Compound; Space group; Method; Remark; Result
triclinic C8H12BrNO3; P1; r²SCAN+rVV10; -; "distance to the convex hull 326 meV/atom; cohesive energy (E_coh) 4.41 eV/atom; ρ_calc 1.79 g/cc"
monoclinic NH4GdP4O12; C2/c; DFT-r2SCAN; -; "main component Vzz of the EFG tensor at N 0.42 ×10²¹ V/m²; ηQ(N) 0.65; magnitude of e²qQ/h at the N site 0.208 MHz; highest NQR transition frequency for N 0.190 MHz; main component Vzz of the EFG tensor at Gd -4.73 ×10²¹ V/m²; ηQ(Gd) 0.96"
CaAg2As2; I4/mmm; DFT-r2SCAN; -; "ħω_p 3.82 eV; Fermi velocity vF (rms) 5.50 ×10⁵ m/s; figure of merit ρ0λ 19.8 ×10⁻¹⁶ Ω m²; minimum plasma energy ħω_p 3.48 eV; ωp,max 4.42 eV; best-axis ρλ 14.4 ×10⁻¹⁶ Ω m²"
trigonal CaTa2O6; P-31m; DFT-r2SCAN; -; cohesive energy Ec including the spin-orbit interaction 7.04 eV/atom
tetragonal NaPa(AsO4)2; I-4m2; DFT-r2SCAN; -; mean atomic volume 13.0 Å^3/atom
monoclinic Y2MnGe2; C2/m; DFT-r2SCAN; metallic, and in good metals electrons carry most of the heat; "bulk modulus divided by modulus of rigidity 1.33; longitudinal sound velocity vL 5.30 km s⁻¹; transverse sound velocity 3.25 km s⁻¹; average sound velocity 3.58 km s⁻¹; Debye characteristic temperature 386 K; minimum lattice contribution to the thermal conductivity 0.86 W m⁻¹ K⁻¹"
monoclinic Hf8MnCo2; C2/m; DFT-r2SCAN; -; "ħω_p (intraband, unscreened) 2.57 eV; minimum unscreened ħω_p over polarizations 2.37 eV; energy of the lowest-lying plasmon 17.41 eV; total solar absorptance of an opaque surface 45 %; T_vis of a 10 nm film 17 %; width of the energy range where the principal components of Re ε differ in sign 0.00 eV"
trigonal Te2Se; P-3m1; r²SCAN+rVV10; -; "main component Vzz of the EFG tensor at Te 7.94 ×10²¹ V/m²; ηQ(Te) 0.00; main component Vzz of the EFG tensor at Se 6.39 ×10²¹ V/m²; ηQ(Se) 0.00"